Computed values

* wurtzite-type AlN with gallium substituted on 8.33% and lanthanum on 8.33% of the cation sites, stress-free, one quasi-random Al40Ga4La4N48 cell: GGA-PBEsol (remark: not checked against measurements) lattice constant a 3.187 Å, lattice constant c 5.105 Å
* the aqueous cleavage of the Si-Si bond of SiH2(SiH3)-SiH3 (a cluster model of silicon) by F⁻ with NH4⁺, 3 further explicit waters, etchant at 1 mol/L, its parts already together, associative path: r2SCAN-D4/SMD//B3LYP-D4 (remark: this method missed its lab check; the change with temperature is unreliable) log10 of the Eyring rate per bond in s⁻¹ (80 °C, 1 mol/L of preassociated etchant) -4.4
* polar Pca2₁ phase of ZrO2 with 6.25 cat.% Ge, clamped to the polar phase's (111) plane at -1% biaxial strain, in its own lowest orientation, one quasi-random Zr30Ge2O64 cell: r²SCAN (remark: not checked against measurements) energy relative to the polar Pca21 film -0.1 meV per formula unit
* clean W(110), reaction WF5* → WF4* + F* (further dissociation; following WF6 → WF5* + F*; the grafted W is bonded to four W of the surface), 1.13 nm² cell: rev-vdW-DF2//r2SCAN+rVV10 (remark: not checked against measurements) reaction energy -0.54 eV, reaction energy (to the product, at the best site found) -0.63 eV
* alpha-quartz silica [No. 154], Va_O-F_O, charge 0, spin 1/2, about C1 symmetry, nucleus: O with 2 Si at 1.62 to 1.65 Å, 1.65 Å from the atom with the most spin, the lower in isotropic coupling's size of 2 such: HSE isotropic ¹⁷O hyperfine coupling a -11.3 MHz, axial ¹⁷O hyperfine coupling b (A∥ = a + 2b) -10.9 MHz, quadrupole coupling eQVzz/h of ¹⁷O -4.87 MHz, field-gradient asymmetry η 0.30, net spin on the atom (in its Voronoi cell) 0.062 electrons, net s spin on the atom (in its PAW sphere) 0.002 electrons
* hexagonal palladium monotelluride, r2SCAN structure: r²SCAN mean Fermi velocity 7.27 ×10⁵ m/s
* Zn(C2H5) adsorbed on the Ni (111) facet: r2SCAN+rVV10//rev-vdW-DF2 (remark: the same calculation in rev-vdW-DF2 missed its lab check) formation energy (against Zn(s), CH4(g) and H2(g)) 0.89 eV
* the aqueous cleavage of the Si-H bond of Si(GeH3)(SiH3)2-H (a cluster model of SiGe) by water, 3 further explicit waters, in pure water, associative path: r2SCAN-D4/SMD//B3LYP-D4 (remark: this method missed its lab check) Gibbs energy of the reactant complex relative to the separated reactants (25 °C) 23.2 kJ/mol, Gibbs energy of the intermediate relative to the separated reactants (adduct, 25 °C) 106.0 kJ/mol, Gibbs energy of the second transition state relative to the separated reactants (Si-H breaks and 2 H transfers, 25 °C) 118.5 kJ/mol, Gibbs energy of the product complex relative to the separated reactants (25 °C) -26.3 kJ/mol
* anatase TiO2 [I41/amd], In on Ti's site: HSE (remark: this charge state isn't settled) distance from the In atom to its nearest neighbour, O (charge +3) 2.01 Å, displacement of the In atom from the lattice site (charge +3) 0.17 Å, distance from the In atom to its nearest neighbour, O (charge +2) 2.04 Å, displacement of the In atom from the lattice site (charge +2) 0.09 Å, distance from the In atom to its nearest neighbour, O (charge -1) 2.07 Å, displacement of the In atom from the lattice site (charge -1) 0.00 Å
* clean (001) surface of monoclinic HfO2, ordered monolayer of the thiol C12H23F3S (R-SH → RS* + H*, R = 12,12,12-trifluorododecyl, H* on a surface anion), 2.53 molecules per nm², 2 per cell: rev-vdW-DF2 (remark: this kind of calculation missed its lab check; such tilts were far too large; includes a rearrangement of the surface) mean tilt of the tails from the surface normal 63 degrees
* amorphous Al2O3 with 7.2 OH per nm², reaction [C5H7O2]* + AlMe2(OiPr) → Me* + [C5H7O2]AlMe(OiPr)* (AlMe2(OiPr) = isopropoxodimethylaluminium) at a full inhibitor layer of acetylacetone (enol) (bound by Hacac + OH* → C5H7O2* + H2O; 3.6 per nm²), less one molecule per cell,, 1.11 nm² cell: ωB97M-V//r2SCAN+rVV10 (remark: not checked against measurements; a higher saddle may lie on the way; one patch of a glass that a learned potential made; the slab has a lower form) transition-state energy (relative to the separated reactants) -0.26 eV, activation barrier (from the adsorbed state) 1.32 eV
* fourth transition state in the aqueous cleavage of the Si-O bond of Si(OSiH3)2F-OSiH3 (a cluster model of SiO2) by water (helped by H2PO4⁻), 3 further explicit waters, etchant at 1 mol/L, associative path; at this point: Si-O breaks: ωB97M-V/SMD//B3LYP-D4 Si-O Wiberg bond order (bond to the leaving group) 0.20, intrinsic atomic orbital charge on the central Si 1.95 e, intrinsic atomic orbital charge on the leaving O -0.87 e
* the aqueous half-reaction [WO(OH)2(H2O)3]⁺ + H⁺ + e⁻ ⇌ [W(OH)3(H2O)3]⁺: ωB97M-V/C-PCM//B3LYP-D4 with no outer waters (remark: the same calculation in ωB97M-V/SMD missed its lab check) standard reduction potential vs SHE -0.53 V
* an isolated pair of neutral Fe and Re atoms, lowest electronic state found, relative to the separate atoms: scalar-relativistic r2SCAN (remark: not checked against measurements; lacks spin-orbit coupling, which matters here) interaction energy (1.6 Å apart) 2.134 eV, interaction energy (1.8 Å apart) -0.400 eV, interaction energy (2 Å apart) -1.309 eV
* amorphous In-Ga-Zn oxide (In:Ga:Zn = 2:1:1), O atom (bonded to 2 In and 1 Ga; 3.15 Å from the defect) at an O vacancy holding one H (charge -1; as H on metal; the missing O was bonded to 3 In and 1 Zn; nearest metals Zn at 1.9 Å, In at 2.2 Å, In at 2.2 Å, In at 2.8 Å and Zn at 3.5 Å): HSE06 on r2SCAN geometries (remark: such values missed their lab check; a learned potential made the glass; it may ionize in a larger cell; metals trap two of the electrons, and in HSE06 such forms are almost never as stable as charge +1) quadrupole coupling C_Q of ¹⁷O 5.28 MHz
* a-In-Ga-O (cation ratio In:Ga = 2:1), In atom (bonded to 5 O and 1 H; to 5 O without the defect; 2.43 Å from the defect) at interstitial H (charge -1; as H on metal; nearest metals In at 1.9 Å, In at 2.0 Å, In at 2.4 Å, Ga at 2.7 Å and Ga at 3.2 Å): LAK on r2SCAN geometries (remark: such values missed their lab check, which had only other elements; a learned potential made the glass; usually not the lowest form at this charge) quadrupole coupling C_Q of ¹¹⁵In 261 MHz
* dissociative electron ionisation of an isolated As(SH)2 molecule into As(SH)⁺, neutral SH and 2 outgoing electrons: ωB97M-V//ωB97X-D3(BJ) (remark: not checked against measurements) thermochemical threshold energy at 0 K 10.66 eV
* amorphous InGaZnO4 quenched at 270 K/ps, Ga atom (bonded to 5 O; 2.58 Å from the defect) at interstitial H (charge -1; as a hydroxyl; nearest metals Ga at 2.2 Å, Ga at 2.3 Å, Ga at 2.6 Å, Zn at 2.7 Å and Ga at 2.8 Å): r²SCAN (remark: not checked against measurements; a learned potential made the glass; metals trap two of the electrons, and in HSE06 such forms are almost never as stable as charge +1; includes a lasting rearrangement of the glass; without the cell's charged background, about 0.2 eV higher per unit of positive charge; with the core hole its sign may differ) initial-state Ga 1s binding-energy shift (relative to its element's mean in the defect-free film) 0.34 eV, initial-state Ga 1s binding-energy shift (relative to the same atom without the defect) 0.17 eV
* gas-phase reaction [Hf(NH2)4]2 → 2 Hf(NH2)4: a collision-limit estimate on ωB97M-V//PBE0-D3(BJ) (remark: not checked against measurements) log10 of an upper bound on the high-pressure rate constant in s⁻¹ (200 °C) 3.0, log10 of an upper bound on the high-pressure rate constant in s⁻¹ (300 °C) 6.2, log10 of an upper bound on the high-pressure rate constant in s⁻¹ (400 °C) 8.4
* vitreous Ta2O5, reaction Ta-O + H2 → Ta-H + H-O of one molecule with one Ta-O bond, at one 2.05 Å bond picked as typical, with the attacked Ta bonded to 6 O, and the leaving O to 3 Ta at angles of 108° and 124° to the bond: r2SCAN on r2SCAN+rVV10 geometries (remark: barely checked against measurements; a learned potential made the glass; probably about 0.2 eV too low, to judge by coupled cluster on molecules; the search is unsure in glasses with a metal; reducing the cations instead may be far more favourable; the attacked bond doesn't fully break; a higher saddle may lie on the way) transition-state energy (relative to the free gas and the empty glass) 2.00 eV, activation barrier (from the molecule's lowest state beside the bond) 1.33 eV
* reaction Ir(C2H4)2(Cp)* → Ir(C2H4)(Cp)* + C2H4* on Ir(211): RPBE//rev-vdW-DF2 (remark: it probably has a faster way to split; the top lies below the separated reactants or products) activation barrier from the adsorbed reactant -0.17 eV, energy of the transition state relative to the gas-phase reactant -1.07 eV
* gas-phase negative ion formation via e⁻ + SnF4(NH3) → SnF3(NH3) + F⁻: ωB97M-V//ωB97X-D3(BJ) (remark: not checked against measurements) thermochemical threshold energy at 0 K 1.42 eV
* Pt substituting for one Al atom in the first layer of the Al(111) surface: r2SCAN+rVV10 on rescaled rev-vdW-DF2 geometries (remark: the same calculation in rev-vdW-DF2 missed its lab check on pure metals) substitution energy (Pt taken from solid Pt, Al returned to solid Al) -1.94 eV
* beta-silicon nitride [No. 176], N_Si defect, charge 0, spin 1/2, about C1 symmetry, nucleus: Si with 4 N at 1.71 to 1.83 Å, 3.0 Å from the atom with the most spin: HSE (remark: the isotropic part lacks core polarization) isotropic ²⁹Si hyperfine coupling a -12.1 MHz, axial ²⁹Si hyperfine coupling b (A∥ = a + 2b) -1.55 MHz
* gaseous Cu(SiH3)2Cp: ωB97X-D3(BJ) dipole moment 0.07 D
* gas-phase dissociative ionization e⁻ + Ru(allyl)I(CO)2 → Ru(allyl)(CO)2⁺ + I + 2 e⁻: ωB97M-V//ωB97X-D3(BJ) (remark: not checked against measurements) thermochemical threshold energy at 0 K 9.27 eV
* fragmentation of adsorbed SiH3CH3 into CH3 and SiH3 adspecies on Si-terminated CoSi2(111): harmonic transition-state theory on rev-vdW-DF2 (remark: this method missed its lab check on barriers) log10 of the forward rate constant in s⁻¹ (200 °C) -6.2, log10 of the forward rate constant in s⁻¹ (300 °C) -3.1, log10 of the forward rate constant in s⁻¹ (400 °C) -0.9, log10 of the backward rate constant in s⁻¹ (300 °C, per site at unit coverages) -8.1, log10 of the reaction probability per collision from the gas (300 °C) -15.6
* intermediate in the gas-phase protonolysis reaction TaBr5 + N2H4 → Ta(NH2NH)Br4 + HBr, singlet, whose only reacting bonds are the old H-N and the new Ta-N: r2SCAN-D4//ωB97X-D3(BJ) (remark: not checked against measurements) enthalpy at 298 K relative to the separated reactants -57.1 kJ/mol
* reactant complex (Mo(CO)5 + Si(OH)(OSiH3)3 → MoH(OSi(OSiH3)3)(CO)5, gas phase), singlet; second reactant: a molecular model of a lone silanol; surface modeled: silica: ωB97M-V//ωB97X-D3(BJ) (remark: not checked against measurements) enthalpy at 298 K relative to the separated reactants -90.2 kJ/mol
* the aqueous reaction H2O2 + Si(OH)3(OAl(OH)2(H2O)) → Al(OH)2(OOH)(H2O) + Si(OH)4, undissociated molecules at 1 mol/L in pure water, no explicit solvent: LC-ωPBE-D3(BJ)/SMD//B3LYP-D4 (remark: checked against only a few measurements) Gibbs energy of reaction at 25 °C 34.5 kJ/mol
* unsupported (111) nanosheet comprising 5 cationic layers of orthorhombic Pca21-ZrO2, polar axis c, with 3 HCl taken up on each face per 46 Å² cell: PBEsol on r2SCAN+rVV10 geometries (remark: not checked against measurements; it may have no barrier to the lower form; sensitive to the arrangement of H; only metastable) vacuum level at the polarization's positive face minus that at its negative face -1.82 eV
* the reaction NH3* + I* → NH2* + HI* on Si-terminated ZrSi2(021) (axes c < a < b): optB88-vdW//rev-vdW-DF2 (remark: not checked against measurements) reaction energy (each species adsorbed separately) 0.87 eV